DFT results

[RPBE//rev-vdW-DF2] the reaction CH3CHNCH3* → CH3CNCH3* + H* on Ru/Si-terminated CsCl-type RuSi(110): intrinsic activation energy of the surface step, from the adsorbed reactant = 0.67 eV, transition-state energy relative to the gas-phase reactant = 0.48 eV